Calculated properties

crystal & space group & system & method & result \\
\hline
Zr$_5$TiSn$_2$ & No. 6 & - & vdW-DF-cx & density of states N(E) averaged over approximately E$_F$ ± 0.4 eV 0.995 states/eV per atom \\
Pt3Al & I4/mcm & Ge substituting for Pt (site 1 of 2), 1 in 24 & r²SCAN+SOC & density of states N(E) averaged over approximately E$_F$ ± 0.4 eV 0.427 states/eV per atom \\
SrPt$_4$Ge$_{12}$ & No. 204 & - & r²SCAN+SOC & density of states N(E) averaged over approximately E$_F$ ± 0.4 eV 0.457 states/eV per atom \\
Au$_2$CuIn$_2$Sn & No. 160 & neutral oxygen interstitial defect, supercell size: 24 atoms & HSE06 hybrid DFT & density of states N(E) averaged over approximately E$_F$ ± 0.4 eV 0.298 states/eV per atom \\
YSc$_2$Al & No. 99 & tin dopant on an aluminum site, 1 of 8 replaced & DFT (PBEsol) & density of states N(E) averaged over approximately E$_F$ ± 0.4 eV 1.174 states/eV per atom \\
Mo$_2$AlN & No. 194 & phosphorus dopant on a nitrogen site, 25% P doping & rSCAN & density of states N(E) averaged over approximately E$_F$ ± 0.4 eV 0.575 states/eV per atom \\
Mg$_9$GaSn$_2$ & No. 123 & - & DFT (PBEsol) & density of states N(E) averaged over approximately E$_F$ ± 0.4 eV 0.385 states/eV per atom \\
MoSnSe$_4$ & No. 59 & - & rev-vdW-DF2 & density of states N(E) averaged over approximately E$_F$ ± 0.4 eV 0.480 states/eV per atom \\
MnBiS$_2$ & No. 12 & - & optB86b-vdW & density of states N(E) averaged over approximately E$_F$ ± 0.4 eV 0.592 states/eV per atom; electron spin polarization in an energy window around E$_F$ -55.88 %; maximum atom-resolved spin moment 2.022 μ_B \\
AuCu2Zn & P4/mmm & Li substituting for Zn, 1 in 8 & r²SCAN+SOC & density of states N(E) averaged over approximately E$_F$ ± 0.4 eV 0.290 states/eV per atom \\
Sr2Rh5Zn5 & Pmmm & - & DFT (PBEsol) & density of states N(E) averaged over approximately E$_F$ ± 0.4 eV 0.633 states/eV per atom \\
Sr3NbTi2O9 & Cmmm & - & optB88-vdW & density of states N(E) averaged over approximately E$_F$ ± 0.4 eV 0.191 states/eV per atom \\
Mn$_3$Pd$_4$In & No. 139 & - & r2SCAN meta-GGA & density of states N(E) averaged over approximately E$_F$ ± 0.4 eV 0.339 states/eV per atom; maximum atom-resolved spin moment 4.272 μ_B \\
BaCaCoWO$_6$ & No. 216 & - & r2SCAN meta-GGA & density of states N(E) averaged over approximately E$_F$ ± 0.4 eV 0.317 states/eV per atom; electron spin polarization in an energy window around E$_F$ -99.88 %; maximum atom-resolved spin moment 2.705 μ_B \\
V$_3$Cr$_6$Mo$_3$Ge$_4$ & No. 1 & - & DFT (PBEsol) & density of states N(E) averaged over approximately E$_F$ ± 0.4 eV 0.625 states/eV per atom; mixing enthalpy with respect to R32 Cr$_3$Mo$_3$Ge$_2$ and R32 V$_3$Cr$_3$Ge$_2$ -3.944 meV/atom \\
Mg3LaAl8 & P3 & neutral Mg-on-Al antisite (site 2 of 4), 36-atom cell & r2SCAN meta-GGA & density of states N(E) averaged over approximately E$_F$ ± 0.4 eV 0.405 states/eV per atom \\